Calculated properties

Pt5Se6Te4 in #156, +1.5% [11-20] uniaxial strain by vdW-DF3-opt2 → density of states within about 0.4 eV of the Fermi level 0.345 states/eV per atom
CoRhSi4 in #123 by r2SCAN → density of states within about 0.4 eV of the Fermi level 0.246 states/eV per atom, shear modulus (Hill average) 64.05 GPa, Young's modulus (Hill average) 172.8 GPa, highest zone-centre vibration of the computed cell 446.4 cm⁻¹, Poisson's ratio (Hill average) 0.349, longitudinal speed of sound in a polycrystal 7.038 km/s
Co6In2CN in #225 by AM05 → density of states within about 0.4 eV of the Fermi level 0.929 states/eV per atom, spin polarisation near the Fermi level -18.63 %, largest spin moment on one atom 0.696 μB, energy of mixing from Co3InN and Co3InC in the Pm-3m structure 11.57 meV/atom
Nb6InBi in Pm-3 by r2SCAN+SOC → density of states within about 0.4 eV of the Fermi level 1.067 states/eV per atom, energy of mixing from Nb3In and Nb3Bi in the Pm-3n structure 4.823 meV/atom
PrCo2B2 in #139 by PBEsol → density of states within about 0.4 eV of the Fermi level 1.452 states/eV per atom, spin polarisation near the Fermi level 72.94 %, largest spin moment on one atom 1.766 μB
HfNb2Rh6Zn3 in #71 by WC → density of states within about 0.4 eV of the Fermi level 0.610 states/eV per atom
beta-Ti3Au in Pm-3n by LAK → density of states within about 0.4 eV of the Fermi level 1.022 states/eV per atom
face-centered cubic Zn by r2SCAN+SOC → density of states within about 0.4 eV of the Fermi level 0.301 states/eV per atom
HfTi2V6Mn3 in #71, -3.6% (001) biaxial strain, out-of-plane dimension fixed by r2SCAN → density of states within about 0.4 eV of the Fermi level 0.921 states/eV per atom, energy relative to the unstrained cell 51.19 meV/atom, mean in-plane stress, positive in tension -18.12 GPa
Hf2Nb2PdIn in #6 by PBEsol → density of states within about 0.4 eV of the Fermi level 0.829 states/eV per atom, highest zone-centre vibration of the computed cell 217.4 cm⁻¹
Pt5S3Se5Te2 in P3m1, at 8 GPa by BEEF-vdW → density of states within about 0.4 eV of the Fermi level 0.295 states/eV per atom
Fe2Ni in #12 by HSE12s → density of states within about 0.4 eV of the Fermi level 0.272 states/eV per atom, spin polarisation near the Fermi level -21.25 %, largest spin moment on one atom 3.477 μB